Simulation summary

compound	symmetry	method	result
GaTi3O	No. 63	r2SCAN, with independent particles	193 nm k value of the film 1.87; film RI at 193 nm 1.51; film thickness required to reach an optical density of 3 at 193 nm 58 nm
ScSb3Te6	No. 166	r2SCAN+rVV10 with the gap of HSE06, with independent particles	193 nm k value of the film 1.52; film RI at 193 nm 1.07
InZnFe6N2	No. 166	r2SCAN, with independent particles	193 nm k value of the film 2.05; film RI at 193 nm 1.46; film thickness required to reach an optical density of 3 at 193 nm 53 nm
MgAg3Sn	Cmcm	r2SCAN, with independent particles	193 nm k value of the film 1.48; film RI at 193 nm 0.87; film thickness required to reach an optical density of 3 at 193 nm 77 nm
NiHf2As	No. 11	r2SCAN+rVV10, with independent particles	193 nm k value of the film 2.18; film RI at 193 nm 2.12
ZnRh3Sc2	No. 164	r2SCAN, with independent particles	193 nm k value of the film 2.25; film RI at 193 nm 1.19
Ba2Ge5Si3O18	No. 174	r2SCAN with the gap of HSE06, with independent particles	193 nm k value of the film 0.07; film RI at 193 nm 1.99
MoNb2Hf	No. 216	r2SCAN, with independent particles	193 nm k value of the film 2.88; film RI at 193 nm 1.01; film thickness required to reach an optical density of 3 at 193 nm 38 nm